{"compound": "reaction intermediate of Ni(C₂H₅)Cl + Zn(C₂H₅)₂ → Ni(C₂H₅)₂ + Zn(C₂H₅)Cl (ligand exchange, gas phase)", "system": "singlet, with both the old and the new bonds", "method": "ωB97X-D3(BJ)", "Zn-Cl distance (bond that the reaction forms) [Å]": 2.34, "Zn-Cl Mayer bond order (bond that the reaction forms)": 0.57}